{"formula": "C5 Ti4 Zr2", "sg": "R-3m, rhombohedral", "case": "neutral Ti_i, 33-atom supercell, referenced to the pure elements", "xc": "MS1", "remark": "doubtful: it includes the strain energy of another functional's geometry", "E_form [eV]": 1.91}